| formula | symmetry | system | functional | remark | result |
|---|---|---|---|---|---|
| one Hf atom on free-standing monolayer 1H-MoS2 with one S vacancy in the upper face | - | at the transition state for passing through | r²SCAN+rVV10 | - | height above the sheet's mid-plane -1.78 Å; Bader charge of Hf 1.65 e; Hirshfeld moment of Hf 0.01 μB; net spin moment 0 μB; shortest Hf-S distance 2.32 Å; shortest Hf-Mo distance 2.58 Å |
| HfO2 | Pca21 | N on O's site next to a vacancy of O, charge 0, spin 1/2, on the O site with 3 Hf at a mean 2.10 Å and the O site with 4 Hf at a mean 2.18 Å, about C1 symmetry, nucleus: N with 4 Hf at 2.07 to 2.21 Å, part of the defect, 4.47 Å from the atom with the most spin | HSE06 | the electron may be partly the host's own | principal ¹⁴N hyperfine value (smallest in size) 2.59 MHz; principal ¹⁴N hyperfine value (middle in size) 2.65 MHz; principal ¹⁴N hyperfine value (largest in size) 8.38 MHz; core-polarization part of the isotropic ¹⁴N hyperfine coupling -1.54 MHz |
| α-cristobalite SiO2(101) with 4.9 F per nm² | - | etch step (*O)3SiF + CF3(g) → (*O)2SiF• + *OCF3 (CF3• breaking the Si-O back bond, from the O side), 1.63 nm² cell | ωB97M-V//r²SCAN+rVV10 with a CCSD(T) cluster correction | not checked against measurements | adsorption energy before reaction (negative if bound) -0.20 eV |
| SiI3 adsorbed on the Ni/Si-terminated NiSi(111) surface | - | - | rev-vdW-DF2 | this method missed its lab check | formation energy (against HI(g), SiH4(g) and H2(g)) -3.73 eV |
| amorphous InGaZnO4 cooled from the melt at 3 K/ps | - | Ga atom (with a share of the trapped electrons; neighbours O at 1.83, 1.83 and 1.91 Å; nearest metal Zn at 2.57 Å; 1.46 Å from the defect) at an O vacancy (charge 0; the missing O was bonded to 2 In, 1 Ga and 1 Zn; nearest metals Ga at 1.5 Å, Zn at 1.8 Å, In at 2.0 Å, In at 2.5 Å and Zn at 3.3 Å) | r²SCAN | such values missed their lab check; a learned potential made the glass; the sign means little, as η is near 1 | quadrupole coupling C_Q of ⁷¹Ga 13.1 MHz; field-gradient asymmetry η 0.90 |
| dissociation of adsorbed CF2C(O)CHC(CF2)O into adsorbed CF2C(O)CHC(CF)O and F on Cu(111) | - | - | r²SCAN+rVV10//rev-vdW-DF2 | not checked against measurements | reaction energy (each species adsorbed separately) 0.24 eV |
| the aqueous conversion of [Bi(NO3)(H2O)7]²⁺ (square antiprismatic, singlet, ligand bound by 1 O) to [Bi(NO3)(H2O)5]²⁺ (pentagonal bipyramidal, singlet, ligand bound by 2 O) | - | balanced by liquid water; ligand, in any protonation state: nitrate | ωB97M-V/SMD//B3LYP-D4 with no outer waters | not checked against measurements | standard Gibbs energy change at 25 °C 7.9 kJ/mol |
| Ni interstitial within a freestanding 2H-MoS2 monolayer | - | - | HSE06 | the same atoms are lower as another defect; a hybrid suits the metal reservoir poorly; not checked against measurements | formation energy when neutral (from fcc Ni) 6.96 eV |
| hydrogen-passivated Si(100)-2×1 surface with a single H on every dimer atom | - | Mo atom (in Cl2HMoO; bonded to O, H and 2 Cl, and to Si of the surface) of reacted MoO2Cl2 (split into Cl2HMoO (with H from the slab, on Si) and O (on Si)), coverage 0.85 per nm² | r²SCAN ΔSCF on r²SCAN+rVV10 geometries | its lab check passed, but had no case like this; its calibration, in a metal, may not carry over; other products may be lower; less sure, as electrons probably drifted into a level that the hole pulls down; functionals disagree widely; less sure for a transition metal in a compound | core-level Mo 3d5/2 binding energy (from the vacuum level of the adsorbate-free surface, calibrated to one measured line) 234.88 eV |
| gas-phase reaction Hf(NMe2)4 + HF → HfF(NMe2)3 + HNMe2 | - | - | PBE0-D3(BJ) | not checked against measurements | reaction enthalpy at 298 K -112.5 kJ/mol; reaction entropy at 298 K and 1 bar 23 J/(mol K) |
| gaseous Y(C9H19N2)(C5Me5)2 (C9H19N2 has SMILES CCC(=NC(C)C)[N-]C(C)C) | - | from the crystal with space group P21/c, 4 formula units per primitive cell | rev-vdW-DF2 | - | dipole moment 1.52 D; mean Y-N bond length 2.368 Å; mean Y-C bond length 2.692 Å |
| SiCl adsorbed on Si-terminated PtSi(011) (axes b < a < c) | - | - | r²SCAN+rVV10//rev-vdW-DF2 | the same calculation in rev-vdW-DF2 missed its lab check; some starts fell apart, so it may be short-lived | formation energy (against SiH4(g), HCl(g) and H2(g)) -1.21 eV |